DFT results

r2SCAN+rVV10 run on CsPuHCl6 (P1) finished: me*[001] = 35 m_e
r2SCAN+rVV10 run on C₁₂H₁₄Cl₄CuF₂N₂ (No. 14) finished: average Bader volume of N = 12.7 Å^3, average Bader volume of H = 4.6 Å^3, average Bader volume of Cu = 10.7 Å^3, average Bader volume of C = 10.8 Å^3, average Bader volume of Cl = 28.1 Å^3, average Bader volume of F = 15.9 Å^3
DFT-r2SCAN run on Ca3Au4Si2 (C2/m) finished: DOS(EF) = 0.41 per eV per atom
r2SCAN+U shifted to the HSE06 gap run on Y₃Al₃Cr₂O₁₂ (No. 230) finished: direct optical absorption onset E_onset at 10 μm⁻¹ = 6.78 eV, α at 589 nm (direct transitions only) = 0.00 per μm, ideal solar conversion efficiency of a 0.5 micron thick PV cell without phonon-assisted absorption = 0.0 %
DFT-HSE06 run on K₃Na₂TlCl₆ (No. 12) finished: calculated band gap = 4.99 eV
DFT-r2SCAN run on Mg₂Co₃ (No. 12) finished: cobalt 3d density of states at the Fermi energy per eV per cobalt atom = 0.80
DFT-r2SCAN run on K₃Na₄Si₃(BF₄)F₁₈ (No. 44) finished: calculated density = 2.81 g cm⁻³
DFT-r2SCAN run on Y₂Fe₂CP₂ (No. 12) finished: C46 = 2.1 GPa
DFT-r2SCAN run on La₂ZnIn (No. 123) finished: spectral position of the reflectivity minimum = 650 nm, reflectivity at the dip = 56 %
r2SCAN+rVV10 run on GaGeI (No. 63) finished: electron band mass = 0.22 m_e
r2SCAN+U run on MgV₃O₇ (No. 62) finished: formation energy = -2.57 eV/atom
DFT-r2SCAN run on Mg₄Ir₂SnSi (No. 187) finished: real dielectric function ε1(633 nm) = 1.6, imaginary dielectric function ε2(633 nm) = 15
r2SCAN+rVV10 run on KGaSb₄ (No. 62), Sb-121 Mossbauer data finished: mean isomer shift δ with respect to InSb = -1.19 mm/s
DFT-r2SCAN run on La₃CrS₆ (No. 58) finished: electron effective mass for density of states calculations = 0.37 m_e, conduction-band effective DOS at 300 K = 5.5e+18 cm⁻³, spacing of the two lowest conduction bands in the spin channel of the CBM = 0.20 eV, exchange splitting between the conduction band minima of the two spin channels = 0.27 eV, hole effective mass = 0.69 m_e, hole density-of-states effective mass = 0.52 m_e
DFT-r2SCAN run on Mg2SnVO6 (P1), 119Sn Mössbauer spectrum finished: isomeric shift of Sn referred to CaSnO₃ or SnO₂ = 0.22 mm/s, quadrupole splitting ΔEQ of Sn = -0.61 mm/s, principal component of the electric field gradient at the tin site = 7.33 ×10²¹ V/m², tin electric field gradient (EFG) asymmetry parameter = 0.25
r2SCAN shifted to the HSE06 gap with spin–orbit coupling run on Na3AcBi2Se6 (C2/m) finished: calculated absorption onset relative to the band gap = 0.18 eV, direct optical absorption onset E_onset at 10 μm⁻¹ = 2.24 eV, α at 589 nm (direct transitions only) = 0.00 per μm, ideal solar conversion efficiency of a 0.5 micron thick PV cell without phonon-assisted absorption = 18.0 %